Simulation summary

crystal  case  theory  remark  electric quadrupole coupling constant C_Q of the O-17 nucleus [MHz]
amorphous InGaZnO4 (cooled at 3 K/ps)  O atom (bonded to 2 In and 1 Ga; 4.00 Å from the defect) at interstitial H (charge -1; as a hydroxyl; nearest metals Ga at 2.4 Å, Ga at 2.4 Å, Zn at 2.5 Å, In at 3.1 Å and In at 3.2 Å)  LAK on r²SCAN geometries  such values missed their lab check; a learned potential made the glass; metals trap two of the electrons, and in HSE06 such forms are almost never as stable as charge +1; includes a lasting rearrangement of the glass  3.69